Computed values

* dangling bond on a germanium atom with two Ge and one O nearest neighbors, in the vicinity of the Al2O3/Ge(001) interface, 0.9 Å into the Ge from interface 1, the upper (001) face of Ge against Al2O3, total charge 0, reaction: Ge• + HF → Ge-F + H: RPBE (remark: one path at one site in one model; the released atom ends up bonded, not free; a carrier stays in the bands, so the reacting atoms have another charge; not checked against measurements) activation energy of the forward reaction 0.97 eV
* a regular O atom near the interface of SiO2 on 4H-SiC(1-100), 1.1 Å into the amorphous SiO2 from interface 1, total charge +1, reaction: H in a bond of the channel → H on the interface's O: DFT (r2SCAN) (remark: one path at one site in one model; not checked against measurements) activation energy of the forward reaction 1.20 eV, reverse activation energy 1.94 eV, energy difference between final and initial states, E_f − Ei -0.74 eV
* a Si dangling bond (backed by three O) near the interface of SiO2 on Si0.5Ge0.5(001) strained to Si, 3.6 Å into the amorphous SiO2 from interface 2, total charge 0, reaction: Si-H + NH3 → Si-NH2 + H2: RPBE (remark: one path at one site in one model; the reactants have a lower arrangement; not checked against measurements) activation energy of the forward reaction 1.18 eV
* regular silicon-silicon bond near the interface of SiO2 with (001) silicon (structural model 2), 1.9 Å into the Si from interface 1, total charge 0, reaction: Si-Si + HF → Si-F + H-Si: hybrid DFT (HSE06) (remark: one path at one site in one model; an end point may not be fully relaxed; the path dips below its start; the reactants have a lower arrangement; not checked against measurements) activation energy of the forward reaction 1.62 eV, energy difference between final and initial states, E_f − Ei -0.85 eV
* unsaturated bond on a Ga atom bonded to three N atoms, close to the interface of SiO2 on the polar faces of Al0.25Ga0.75N, 0.6 Å into the Al0.25Ga0.75N from interface 1, the metal face, (0001), of Al0.25Ga0.75N against SiO2, total charge 0, reaction: Ga• + H2O → Ga-OH + H: r2SCAN+rVV10 (remark: one path at one site in one model; the released atom ends up bonded, not free; more than one step, with one saddle converged; not checked against measurements) activation energy of the forward reaction 1.60 eV
* regular Hf-O bond near the interface of HfO2 on Ge(001), 1.8 Å into the amorphous HfO2 from interface 1, the upper (001) face of Ge against HfO2, total charge 0, reaction: among the atoms of Hf-O + H2O, a step that breaks Ge-Ge, O-Hf, O-Hf, Hf-O and O-H and forms Ge-O, Hf-O, Hf-O and O-H: r2SCAN+rVV10 (remark: one path at one site in one model; a more direct path may be much lower; an end point may not be fully relaxed; the path dips below its start; not checked against measurements) activation energy of the forward reaction 1.56 eV
* dangling bond on a silicon atom with two Si and one O nearest neighbors, in the vicinity of the HfSiO4/Si(001) interface, 0.7 Å into the Si from interface 1, the upper (001) face of Si against HfSiO4, total charge -1, reaction: Si-H → H in one of that atom's back bonds: hybrid DFT (HSE06) (remark: one path at one site in one model; a carrier stays in the bands, so the reacting atoms have another charge; this method missed its lab check) activation energy of the forward reaction 2.02 eV